| crystal | space group | system | theory | remark | result | measured |
|---|---|---|---|---|---|---|
| trigonal In2AsSb | P3m1, no. 156 | - | LDA | - | calculated gap between the highest occupied and lowest unoccupied levels 0.000 eV | - |
| cubic MgNi2Ga | Fm-3m, no. 225 | (1 1 0) slab, 4.1 Å thick | PBEsol | - | electronic DOS in a window of about ±0.2 eV centered on the Fermi energy 0.571 states/eV per atom | - |
| monoclinic WMoSi4 | C2/m, no. 12 | - | MACE-MPA-0 (machine-learned potential) | - | cell volume per atom 13.5 Å³/atom | - |
| rhombohedral InGaNAs | R3m, no. 160 | neutral interstitial Ga (Ga_i), biaxially strained by -1% in the (0001) plane (ordered-cell indices), supercell of 28 atoms, chemical potentials of the pure elements | PBEsol | doubtful: it includes the strain energy of another functional's geometry | defect formation enthalpy ΔH_f 2.30 eV | - |
| monoclinic Al3BP4 | Cm, no. 8 | (0 1 0) slab, 9.3 Å thick | PBE | - | EA 4.01 eV | - |
| rhombohedral SrCa4S5 | R-3m, no. 166 | (11-20) slab, 4.0 Å thick | PBEsol | - | mean distance to the closest neighbouring atom 2.651 Å; slab thickness between the outermost nuclei 2.041 Å; closest atom–atom distance 2.634 Å | - |
| RuNiAl2 | P4/mmm | neutral Al-on-Ru antisite, 32-atom cell, from the pure elements | PBE | - | defect formation enthalpy ΔH_f 1.40 eV | - |
| orthorhombic BaAg2SnS4 | I222, no. 23 | Fe at the Sn position (Fe_Sn), sublattice concentration 1/4 | r²SCAN | - | substitution energy 0.62 eV | - |
| C15 ZrZn2 | - | Cd at the Zn position (Cd_Zn), sublattice concentration 1/16 | PBEsol | - | substitution energy 0.57 eV | - |
| monoclinic Si3GeO8 | C2, no. 5 | - | rigid-ion Morse (force field) | - | cell volume per atom 14.5 Å³/atom | - |
| δ-tungsten mononitride | P-6m2, no. 187 | (11-20) slab, 9.9 Å thick | r²SCAN | - | electronic DOS in a window of about ±0.2 eV centered on the Fermi energy 0.397 states/eV per atom | - |
| CuPt-type Ga2AsSb | - | (11-20) slab, 8.3 Å thick | PBE | - | EA 3.74 eV | - |
| zinc-blende SiGe | F-43m, no. 216 | (1 1 0) slab, 9.9 Å slab, dangling bonds saturated with H | RPBE | - | EA 3.33 eV | - |
| CsCl-type BeCo | - | (1 1 0) slab, 9.2 Å thick | PBEsol | - | electronic DOS in a window of about ±0.2 eV centered on the Fermi energy 1.080 states/eV per atom; near-E_F spin polarization -52.70 %; maximum local spin moment 0.894 μB | - |
| 2H-tin(IV) sulfide | P-3m1, no. 164 | atomically thin sheet, N = 2 layers | PBE+D3 | - | ionization energy 6.73 eV | SnS2 (P-3m1): ionisation energy = 6.44 eV (single crystal, 300 K, slight surface contamination, possible band bending, XPS) |
| hexagonal GaS (gallium(II) sulfide) | P6_3mc, no. 186 | P at the S position (P_S) (site 1 of 4), sublattice concentration 1/24 | HSE03 | doubtful | M_tot per cell 1 μB | - |